First-principles data

α-cristobalite SiO₂(101) with a surface OCH₃ density of 4.9 nm⁻², surface O atom (bonded to Si, and to Al of the adsorbate; 1.3 Å below the adsorbate-free surface's top heavy atom) beside reacted AlMe3 (split into C2H6Al (on O) and C2H6 (with CH3 from the slab, with no bond to the surface)), coverage 0.61 × 10¹⁴ cm⁻²; r²SCAN+rVV10 (remark: other products may be lower); r(O-Si) 1.59 Å; O(surface)-Al(adsorbate) bond distance 1.75 Å